Calculated properties

Q: What does r2SCAN give for Pd4YLa (F-43m)?
A: The atomic volume is 19 Å³ per atom.

Task: estimate the vdW-DF-cx result for orthorhombic indium monosulfide (Pnnm).
Answer: E_f -0.6 eV atom⁻¹
When InS (Pnnm) is measured, the formation enthalpy is -32 kcal/mol (298 K).

Q: What does r2SCAN give for HfLiON (I41md)?
A: The net spin moment is 0.0 Bohr magnetons per atom.

Task: estimate the r2SCAN result for Nb2Pr3N6 (I4/mmm).
Answer: density 7.00 g cm⁻³ and D(EF) 0.15 per eV per atom

Task: estimate the r2SCAN result for the (0001) surface of InGd3O6 (R-3) (remark: may be polar).
Answer: surface formation energy 1.4 J/m²

Q: What does HSE06 give for AlSc3O6 (Cmc21)?
A: The calculated smallest valence-to-conduction band separation at the same k-point is 6.03 eV, the density is 3.95 g cm⁻³ and the signed distance to the hull of all other phases (positive above) is 80 meV/atom.

Task: estimate the r2SCAN result for PtPbTe (P213).
Answer: shear modulus of elasticity 42 GPa and E 110 GPa

Task: estimate the r2SCAN result for NiScGe (Pnma).
Answer: blueshift of the highest-frequency Raman-active mode under 1% linear compression 15.6 cm⁻¹

Task: estimate the G0W0 from r²SCAN result for Nb3C (Pmmn).
Answer: G0W0 quasiparticle lifetime of electrons 2 eV above the Fermi level 8.3 fs, G0W0 electron inelastic scattering length at 2 eV 3.8 nm, G0W0 electron inelastic scattering length at 5 eV 0.6 nm, hot-hole lifetime at 2 eV (G0W0) 5.2 fs and inelastic scattering length of holes at 2 eV in the G0W0 approximation 1.2 nm

Q: What does r²SCAN+rVV10 give for In4YLi3 (Im-3m)?
A: The atomic volume is 22 Å³ per atom.

Q: What does r²SCAN+rVV10 give for Ni7SbAs2 (I4/mmm)?
A: The atomic volume is 13 Å³ per atom.

Q: What does r2SCAN give for the (100) surface of Y3Sb5O12 (I-43m)?
A: The surface formation energy is 1.0 J/m².

Q: What does Boltzmann equation in the hybrid HSE06 give for CrLaSbO6 (Cc) (temperature: 300) (remark: without scattering by spins)?
A: The average lattice thermal conductivity at 300 K from the Boltzmann transport equation (HSE06) is 4.25 W m⁻¹ K⁻¹, the lattice contribution to the thermal conductivity at 300 K, minimized over direction (Boltzmann equation, HSE06 hybrid functional) is 3.76 W m⁻¹ K⁻¹ and the κL anisotropy (max/min) at 300 K from the HSE06 phonon BTE is 1.23.

Task: estimate the r2SCAN result for Sc2CBi (P63/mmc).
Answer: hyperbolic window width ΔE 0.29 eV, chroma √(a*² + b*²) 2, color coordinate L* 76.2, a* -1, CIELAB b* 2 and lowest plasma energy Ep over electric-field directions 1.32 eV

Q: What does r²SCAN+rVV10, for the best-conducting or the mean polarisation give for Sn3Ti5 (P63/mcm) (remark: above a zero of ε1 at 0.85 eV that is too damped to count)?
A: The ħω_p of the lowest plasmon (most conductive polarisation or polarisation average) is 16.57 eV.

Task: estimate the HSE06 result for SnCaI4 (C2/m).
Answer: atomic volume 46 Å³ per atom

Task: estimate the Boltzmann equation in r²SCAN+rVV10, with Mg's mass set to 112.4 result for MgSnP2 (I-42d) (temperature: 300, mass of: Mg, mass: 112.4).
Answer: wave-like tunneling fraction of the lattice thermal conductivity at 300 K from the Boltzmann transport equation in r2SCAN with the mass of one element altered 0.53 %, four-phonon scattering fraction for heat-carrying modes at 300 K from the Boltzmann transport equation with r2SCAN and an altered atomic mass for one element 12.3 %, Λ50 at 300 K (phonon BTE, r2SCAN, mass of one element changed) 373.9 nm, r2SCAN phonon thermal conductivity in the a direction at 300 K from Boltzmann transport theory with one element's mass artificially altered 23.23 W m⁻¹ K⁻¹, κL along b at 300 K (r2SCAN, phonon BTE, modified mass for one element) 23.23 W m⁻¹ K⁻¹ and lattice thermal conductivity along the c axis at 300 K (BTE, r2SCAN, one element's mass modified) 25.54 W m⁻¹ K⁻¹

Task: estimate the r2SCAN result for In3Hg2Ag3Te8 (P-4).
Answer: a-axis lattice thermal conductivity at 300 K (r2SCAN, phonon BTE) 0.90 W m⁻¹ K⁻¹, κ_lat,b (300 K, BTE, r2SCAN) 0.90 W m⁻¹ K⁻¹, κL,c(300 K) from DFT (r2SCAN) + phonon BTE 0.76 W m⁻¹ K⁻¹, phonon MFP at 50% of cumulative κL at 300 K from the Boltzmann transport equation with r2SCAN 73.3 nm, isotopically pure average lattice thermal conductivity at 300 K (r2SCAN, BTE) 0.85 W m⁻¹ K⁻¹ and four-phonon scattering fraction for heat-carrying modes at 300 K from the Boltzmann transport equation with r2SCAN 32.1 %

Q: What does r²SCANh give for CaIn2O4 (P21/c)?
A: The electronic contribution to the dielectric constant is 3.92, the lowest optical phonon frequency ω_opt(Γ) is 57 cm⁻¹ and the frequency of the highest optical mode at the Γ point (LO–TO splitting included) is 710 cm⁻¹.

Task: estimate the r²SCAN+rVV10 result for NiLa3Cl3 (Pm-3m).
Answer: E_f -1.7 eV atom⁻¹

Q: What does r²SCAN+rVV10 give for LiKS (P4/nmm)?
A: The bulk modulus B is 32 GPa.

Q: What does HSE06 give for Sn3In2S7 (P21/m)?
A: The HSE06 Fermi surface complexity factor for electrons is 3.6, the effective mass m* of electrons along the axis of smallest mass from the HSE06 hybrid functional is 0.46 m_e, the HSE06 electron effective mass along the heaviest direction is 1.10 m_e, the min[E_CB2(k) − E_CB1(k)] for k near the CBM (HSE06) is 0.00 eV, the assured Fermi surface complexity factor for electrons from HSE06 is 1.9 and the assured electron density-of-states effective mass (HSE06) is 0.80 m_e.

Task: estimate the r2SCAN result for SnAu2Sr2 (P4/mbm).
Answer: density 8.27 g cm⁻³, signed distance to the hull of all other phases (positive above) 68 meV/atom, cohesive energy of the solid 3.49 eV atom⁻¹ and D(EF) 0.40 per eV per atom

Q: What does Boltzmann equation in the hybrid HSE06 give for wurtzite magnesium selenide (P63mc)?
A: The relative coherence contribution to the lattice thermal conductivity at 300 K (BTE, HSE06) is 0.16 %, the κL anisotropy (max/min) at 300 K from the HSE06 phonon BTE is 1.19, the lattice contribution to the thermal conductivity at 300 K, minimized over direction (Boltzmann equation, HSE06 hybrid functional) is 22.23 W m⁻¹ K⁻¹, the mean frequency-normalised phonon linewidth at 300 K from HSE06 Boltzmann transport is 0.80 % and the orientation-averaged phonon thermal conductivity at 300 K calculated with the HSE06 hybrid functional is 23.61 W m⁻¹ K⁻¹.

Q: What does G0W0 with spin-orbit coupling give for Sc2PbTe4 (Pnma)?
A: The calculated bandgap energy is 1.2 eV.

Q: What does HSE06 give for InMg2SbN4 (Pmn21)?
A: The calculated smallest valence-to-conduction band separation at the same k-point is 2.29 eV, the calculated SOC-corrected band gap is 2.29 eV, the density is 5.12 g cm⁻³ and the signed distance to the hull of all other phases (positive above) is 84 meV/atom.

Q: What does r2SCAN give for Co3Cd2O8 (C2/m)?
A: The shear modulus of elasticity is 56 GPa and the E is 152 GPa.

Task: estimate the r2SCAN result for the (11-20) surface of V3Ti4 (R-3m).
Answer: surface formation energy 2.0 J/m²

Task: estimate the HSE06 result for Ba2In2O5 (Ima2).
Answer: HSE06 Fermi surface complexity factor for electrons 1, effective mass m* of electrons along the axis of smallest mass from the HSE06 hybrid functional 0.27 m_e, HSE06 electron effective mass along the heaviest direction 0.31 m_e, min[E_CB2(k) − E_CB1(k)] for k near the CBM (HSE06) 2.51 eV, assured Fermi surface complexity factor for electrons from HSE06 1 and assured electron density-of-states effective mass (HSE06) 0.29 m_e

Task: estimate the Meep, on r²SCAN result for Al2MgSi2 (P-3m1).
Answer: dense-line contrast of the mask 92.1 % and mask-induced best-focus difference between two pitches 17.0 nm

Q: What does r2SCAN give for the (11-22) surface of WC-type vanadium nitride?
A: The work function is 3.3 eV.
As measured, VN (Fm-3m) has a work function of 3.56 eV.

Q: What does r2SCAN give for V3KO7 (C2/m)?
A: The calculated bandgap energy is 0.5 eV.